Computed values

[transition-state theory on HSE06-D3(BJ)//r2SCAN+rVV10] hydroxylated m-HfO2(-111) (2.3 terminal OH/nm², 2.3 bridging OH/nm²), reaction O-H* + HfCp(NMe2)3 → O-Hf(NMe2)3* + CpH (HfCp(NMe2)3 = (cyclopentadienyl)tris(dimethylamido)hafnium), supercell area 1.31 nm², p_gas = 10 Pa (remark: r2SCAN+rVV10 missed its lab check on sticking probabilities; a lower path may exist; with estimated vibrations): log10 of the net rate per site in s⁻¹, ignoring competing reactions (150 °C) = 2.6, log10 of the net rate per site in s⁻¹, ignoring competing reactions (250 °C) = 1.4, log10 of the net rate per site in s⁻¹, ignoring competing reactions (350 °C) = 0.5, log10 of the net rate per site in s⁻¹, ignoring competing reactions (450 °C) = -0.1
[transition-state theory on HSE06-D3(BJ)//r2SCAN+rVV10] α-cristobalite SiO2(101) with 4.9 single silanols per nm², reaction O-H* + Mo(PhEt)2 → O-Mo(PhEt)(PhEt·H)* (Mo(PhEt)2 = bis(ethylbenzene)molybdenum), 1.63 nm² cell, gas at 10 Pa (remark: r2SCAN+rVV10 missed its lab check on sticking probabilities; a lower path may exist; the product can fall back, so it assumes a further step that takes 1 s): log10 of the net rate per site in s⁻¹, ignoring competing reactions (150 °C) = -10.8, log10 of the net rate per site in s⁻¹, ignoring competing reactions (250 °C) = -11.7, log10 of the net rate per site in s⁻¹, ignoring competing reactions (350 °C) = -12.4, log10 of the net rate per site in s⁻¹, ignoring competing reactions (450 °C) = -12.8
[transition-state theory on optB88-vdW//r2SCAN+rVV10] bare copper(111), reaction Ru(EtCp)(NC4H4) → C11H12NRu* + H* (by C-H scission; Ru(EtCp)(NC4H4) = (ethylcyclopentadienyl)(pyrrolyl)ruthenium) at a full inhibitor layer of butanethiol (bound by BuSH → C4H9S* + ½ H2; 6.1 per nm²), less one molecule per cell,, supercell area 1.48 nm², p_gas = 10 Pa (remark: not checked against measurements; assumes that the H is carried off; with estimated vibrations): log10 of the net rate per site in s⁻¹, ignoring competing reactions (150 °C) = -27.1, log10 of the net rate per site in s⁻¹, ignoring competing reactions (250 °C) = -22.0, log10 of the net rate per site in s⁻¹, ignoring competing reactions (350 °C) = -18.5
[transition-state theory on rev-vdW-DF2//r2SCAN+rVV10] bare ruthenium(0001), reaction Ru(tmm)(CO)3 → C7H5O3Ru* + H* (by C-H scission; Ru(tmm)(CO)3 = tricarbonyl(trimethylenemethane)ruthenium) at a full inhibitor layer of acetone (bound by acetone → C3H5O* + ½ H2; 4.4 per nm²), less one molecule per cell,, supercell area 1.57 nm², p_gas = 10 Pa (remark: not checked against measurements; a lower path may exist; an unconfirmed saddle; no path to this product was searched; the inhibitors move aside, over an unknown barrier; with estimated vibrations): log10 of the net rate per site in s⁻¹, ignoring competing reactions (150 °C) = -2.9, log10 of the net rate per site in s⁻¹, ignoring competing reactions (250 °C) = -2.6, log10 of the net rate per site in s⁻¹, ignoring competing reactions (350 °C) = -2.4
[transition-state theory on ωB97M-V//r2SCAN+rVV10] a-Si3N4 with 4.3 NH2/nm² and 4.3 NH/nm², reaction [C9H21NO3Si]H* + Hf(NMe2)4 → [C9H21NO3Si]Hf(NMe2)3* + HNMe2 (Hf(NMe2)4 = tetrakis(dimethylamido)hafnium) at a full inhibitor layer of (3-aminopropyl)triethoxysilane (bound by APTES → SiC9H22NO3* + H*; 1.7 per nm²), less one molecule per cell,, supercell area 1.16 nm², p_gas = 10 Pa (remark: not checked against measurements; its edge-sharing tetrahedra may be unusually reactive; one patch of a glass that a learned potential made; the slab has a lower form; with estimated vibrations): log10 of the net rate per site in s⁻¹, ignoring competing reactions (150 °C) = -14.3, log10 of the net rate per site in s⁻¹, ignoring competing reactions (250 °C) = -13.1, log10 of the net rate per site in s⁻¹, ignoring competing reactions (350 °C) = -12.3
[transition-state theory on rev-vdW-DF2//r2SCAN+rVV10] amorphous Ta2O5 with 4.7 OH per nm², carrying the product of O-H* + MoO2Br2 → O-MoO2Br* + HBr, reaction MoO2Br* + H2 → MoHOBr(OH)*, supercell area 1.27 nm², p_gas = 10 Pa (remark: not checked against measurements; one patch of a glass that a learned potential made; the precursor's own reaction is doubtful; the product can fall back, so it assumes a further step that takes 1 s; the reference surface relaxed to a lower form; the slab has a lower form; with estimated vibrations): log10 of the net rate per site in s⁻¹, ignoring competing reactions (150 °C) = -19.4, log10 of the net rate per site in s⁻¹, ignoring competing reactions (250 °C) = -17.9, log10 of the net rate per site in s⁻¹, ignoring competing reactions (350 °C) = -16.9, log10 of the net rate per site in s⁻¹, ignoring competing reactions (450 °C) = -16.2
[transition-state theory on r2SCAN+rVV10] bare W(110), reaction HfCl4 → HfCl3* + Cl* at a full inhibitor layer of (3-aminopropyl)triethoxysilane (bound by APTES → SiC7H18NO2* + C2H5O*; 1.3 per nm²), 1.48 nm² cell, gas at 10 Pa (remark: not checked against measurements; from a constrained structure, not a true saddle; the inhibitors move aside, over an unknown barrier; the product can fall back, so it assumes a further step that takes 1 s; the reference layer relaxed to a lower form; the top may be a constrained point on the way into the layer; with estimated vibrations): log10 of the net rate per site in s⁻¹, ignoring competing reactions (150 °C) = -0.3, log10 of the net rate per site in s⁻¹, ignoring competing reactions (250 °C) = -0.5, log10 of the net rate per site in s⁻¹, ignoring competing reactions (350 °C) = -1.4
[transition-state theory on r2SCAN+rVV10] bare TiN(100), reaction [C3H4F3S]* + Ru(tmm)(CO)3 → [C3H4F3S]Ru(tmm)(CO)2* + CO (Ru(tmm)(CO)3 = tricarbonyl(trimethylenemethane)ruthenium) at a full inhibitor layer of CF3C2H4SH (bound by CF3C2H4SH → C3H4SF3* + ½ H2; 5.6 per nm²), 1.78 nm² cell, gas at 10 Pa (remark: not checked against measurements; from a constrained structure, not a true saddle; the final products' energy is unknown; with estimated vibrations): log10 of the net rate per site in s⁻¹, ignoring competing reactions (150 °C) = -94.5, log10 of the net rate per site in s⁻¹, ignoring competing reactions (250 °C) = -76.9, log10 of the net rate per site in s⁻¹, ignoring competing reactions (350 °C) = -64.9
[transition-state theory on r2SCAN+rVV10] bare Ta(110), reaction HfCl4 → HfCl3* + Cl* at a full inhibitor layer of aniline (bound by aniline → C6H6N* + ½ H2; 2.4 per nm²), 1.23 nm² cell, gas at 10 Pa (remark: not checked against measurements; an unconfirmed saddle; the product can fall back, so it assumes a further step that takes 1 s; with estimated vibrations): log10 of the net rate per site in s⁻¹, ignoring competing reactions (150 °C) = -2.4, log10 of the net rate per site in s⁻¹, ignoring competing reactions (250 °C) = -4.5, log10 of the net rate per site in s⁻¹, ignoring competing reactions (350 °C) = -5.8
[transition-state theory on rev-vdW-DF2//r2SCAN+rVV10] bare Mo(110), reaction MoO2Cl2 → MoO2Cl2* (between the inhibitors) at a full inhibitor layer of CF3C2H4SH (bound by CF3C2H4SH → C3H4SF3* + ½ H2; 5.9 per nm²), 1.54 nm² cell, gas at 10 Pa (remark: not checked against measurements; from a constrained structure, not a true saddle; its electronic state is in doubt; other bonds change too; the inhibitors move aside, over an unknown barrier; the top may be a constrained point on the way into the layer; with estimated vibrations): log10 of the net rate per site in s⁻¹, ignoring competing reactions (250 °C) = -32.7, log10 of the net rate per site in s⁻¹, ignoring competing reactions (400 °C) = -25.5, log10 of the net rate per site in s⁻¹, ignoring competing reactions (550 °C) = -20.9
[transition-state theory on HSE06-D3(BJ)//r2SCAN+rVV10] Cu2O(100) with 5.6 μ-OH per square nanometre (modelling native copper oxide) carrying the O-MoOF3* from O-H* + MoOF4 → O-MoOF3* + HF, reaction MoOF3* + H2 → MoHOF2* + HF, supercell area 1.43 nm², p_gas = 10 Pa (remark: not checked against measurements; its electronic state is in doubt; the precursor's own reaction is doubtful): log10 of the net rate per site in s⁻¹, ignoring competing reactions (150 °C) = -9.4, log10 of the net rate per site in s⁻¹, ignoring competing reactions (250 °C) = -7.0, log10 of the net rate per site in s⁻¹, ignoring competing reactions (350 °C) = -5.5, log10 of the net rate per site in s⁻¹, ignoring competing reactions (450 °C) = -4.4
[transition-state theory on rev-vdW-DF2//r2SCAN+rVV10] amorphous MoO3, OH coverage 4.1 nm⁻² (native MoOx model), reaction Ru(tmm)(CO)3 → Ru(tmm)(CO)2* + CO (Ru(tmm)(CO)3 = tricarbonyl(trimethylenemethane)ruthenium) at a full inhibitor layer of pyridine (bound by pyridine → C5H4N* + H*; 2.0 per nm²), supercell area 1.46 nm², p_gas = 10 Pa (remark: not checked against measurements; a structure isn't fully relaxed; its electronic state is in doubt; one patch of a glass that a learned potential made; with estimated vibrations): log10 of the net rate per site in s⁻¹, ignoring competing reactions (150 °C) = -11.5, log10 of the net rate per site in s⁻¹, ignoring competing reactions (250 °C) = -9.2, log10 of the net rate per site in s⁻¹, ignoring competing reactions (350 °C) = -7.7